DFT results

1. marcasite-type OsP2, (010) surface plane, 14.7 Å slab: LDA VBM depth below vacuum 5.61 eV
2. α-cristobalite GeO2, (001) surface plane, 5.5 Å slab: LDA VBM depth below vacuum 8.10 eV